strained Si(001)-2x1:Cl (−1.5% in-plane, negative for compression), reaction H(g) + Cl* → HCl(g) (abstraction by a radical) at a surface Si atom, periodic surface cell, 2.29 nm² by HSE06-D3(BJ)//r2SCAN+rVV10 with a CCSD(T) cluster correction (remark: not checked against measurements) → adsorption energy before reaction (negative if bound) -0.01 eV, E_rxn (separated products vs. separated reactants) -0.37 eV, reaction energy ΔE, separated reactants → adsorbed products (before desorption) -0.58 eV, desorption energy E_des (gaseous product) 0.21 eV